Calculated properties

With HSE06, we obtain for the (010) surface of NbTi5C6 [C2/m] (13.8 Å film) a calculated band gap of 0.0 eV.
With PET-OMat-S (machine-learned potential), we obtain for the point defect Te_Sc⁰ (next to 1 As, 2 Ge and 3 Te) in As2 Ge1 Sc6 Te3 [P-1, no. 2] (36-atom cell, μi = μi(pure element)) a defect formation energy of 3.2 eV.